At the r2SCAN+D4 level, ordered Mg0.5Zn0.5O [Pmc2_1] (remark: doubtful: it includes the strain energy of another functional's geometry) shows an energy relative to the Pmn21 order of -11.06 meV/atom.

According to r2SCAN+rVV10, ordered WS0.5Se1.5 [P3m1] has an energy relative to the Pmn21 order of 3.905 meV/atom.

According to GFN1-xTB (tight binding), ordered In0.5Ga0.5P [Amm2] has an energy relative to the Pmn21 order of 9.808 meV/atom.

At the PET-OMat-S (machine-learned potential) level, ordered SnS0.5Se0.5 [P2_1/c] (remark: doubtful: it includes the strain energy of another functional's geometry) shows an energy relative to the Pmn21 order of -1.084 meV/atom.